Simulation summary

Formula  Symmetry  System  Functional  Remark  Result  expt.
Tl5Te3  I4/mcm, no. 140  +2% biaxial strain in the (100) plane, other dimensions held  GGA-PBEsol  -  density of states within about 0.4 eV of the Fermi level 0.350 states/eV per atom; mean in-plane stress, positive in tension 1.324 GPa  -
wurtzite copper monochloride  P6_3mc, no. 186  -1% biaxial strain in the (0001) plane  PW91  -  calculated smallest direct gap 0.952 eV  unstrained CuCl (F-43m): band gap 3.4 eV (direct)
Ge4SiC3  P3m1, no. 156  -  rev-vdW-DF2  -  density of states within about 0.2 eV of the Fermi level 0.223 states/eV per atom  -
FeCoNi2  Cmmm, no. 65  -  GGA-PBE  -  density 8.682 g/cm³; mean distance to the nearest neighbour 2.479 Å; lattice constant a 4.960 Å; lattice constant b 7.222 Å; lattice constant c 2.479 Å; mean distance from the Ni site to its 12 nearest neighbours 2.504 Å  -
TaMoSe4  -  two-dimensional crystal, +2% uniaxial strain in its plane, at right angles to a shortest lattice vector, other dimensions held  r²SCAN  -  density of states within about 0.2 eV of the Fermi level 0.487 states/eV per atom; energy relative to the unstrained cell 4.081 meV/atom; uniaxial stress, positive in tension 2.047 N/m  -
LaYH6O6  P-6, no. 174  +2.4% biaxial strain in the (0001) plane  GGA-PBEsol  -  electron effective mass 0.55 m_e  -
Si7C  P-43m  -0.8% biaxial strain in the (111) plane  Tersoff (force field)  -  energy relative to the unstrained cell 1.702 meV/atom; mean in-plane stress, positive in tension -2.024 GPa  -
HfVTi2O8  P2, no. 3  on the lattice of HfZrTi2O8  GGA-PBEsol  -  mean distance to the nearest neighbour 1.917 Å; mean distance from the V site to its 6 nearest neighbours 1.977 Å  -
1T-HfSe2  P-3m1  +0.8% biaxial strain in the (0001) plane  optB88-vdW  -  energy relative to the unstrained cell 1.458 meV/atom; mean in-plane stress, positive in tension 1.137 GPa  -
TaHfTe4  P2/m, no. 10  -  LDA  -  calculated band gap 0.00 eV  -
HfZrGeSiO8  I-4, no. 82  -  GGA-PBE  doubtful  hole mass (harmonic mean over directions) 1.552 m_e  -
Ba2LaMnO5  P2_1, no. 4  -  r²SCAN  -  largest spin moment on one atom 3.570 μB  -